{"formula": "ZrGeTe3Se", "sg": "Pnma", "xc": "r²SCAN+rVV10", "lightest in-plane hole effective mass [m₀]": 0.33, "in-plane m*_h,max/m*_h,min": 1.8}
{"formula": "HfGeTe4", "sg": "Cmc21", "xc": "r²SCAN+rVV10", "lightest in-plane hole effective mass [m₀]": 0.29, "in-plane m*_h,max/m*_h,min": 3.0}